DFT results

SnTiSiO$_{6}$ (P1, #1) by LAK (remark: doubtful: it includes the strain energy of another functional's geometry) -> ΔE$_{mix}$ vs. C2 SnSi$_{2}$O$_{6}$ and C2 SnTi$_{2}$O$_{6}$ 1.501 meV atom⁻¹